DFT results

r2SCAN+rVV10 predicts that Ba2AsCl (space group P63/mmc) has a bulk modulus K of 29 GPa.
r2SCAN meta-GGA predicts that monoclinic Zr$_{2}$NaN$_{3}$ (space group C2/m) has a bulk modulus K of 175 GPa.
r2SCAN meta-GGA predicts that trigonal Li$_{2}$GeF$_{6}$ (space group P$\bar{3}$1m) has a bulk modulus K of 69 GPa.
r2SCAN meta-GGA predicts that orthorhombic Sn$_{2}$HgCaO$_{6}$ (space group Pmn2$_{1}$) has a bulk modulus K of 173 GPa.
r2SCAN+rVV10 gives orthorhombic SiSeS (space group Pna2$_{1}$) a bulk modulus K of 29 GPa.
r2SCAN meta-GGA predicts that trigonal Sm$_{2}$CF$_{2}$ (space group P$\bar{3}$m1) has a bulk modulus K of 120 GPa.
r2SCAN meta-GGA gives cubic CuPd$_{2}$Mg (space group Fm$\bar{3}$m) a bulk modulus K of 137 GPa.
r2SCAN meta-GGA predicts that monoclinic Nd$_{2}$Ge$_{2}$O$_{7}$ (space group P2$_{1}$/c) has a bulk modulus K of 100 GPa.